First-principles data

| Compound | Case | Functional | Remark | Adsorption energy before reaction (negative if bound) [eV] |
|---|---|---|---|---|
| NH2-terminated α-cristobalite SiO2(101) at 4.9 NH2 nm⁻² | etch step (*O)SiF3 + HCl(g) → *OH + SiClF3(g) (HCl breaking the last Si-O back bond; once the site has reacted with 2 HF), 1.63 nm² surface cell | HSE06-D3(BJ)//r²SCAN+rVV10 with a ωB97M-V cluster correction | not checked against measurements; a proton is already shared or passed in the adsorbed state; the surface is metastable, as it has a lower form | -0.81 |